Task: estimate the vdW-DF-cx result for monoclinic yttrium silver gold sulfide (Y$_{2}$AgAuS$_{4}$) (Pm) (remark: doubtful: it includes the strain energy of another functional's geometry).
Answer: energy of mixing from YAgS2 and YAuS2 in the P2/m structure 3.325 meV/atom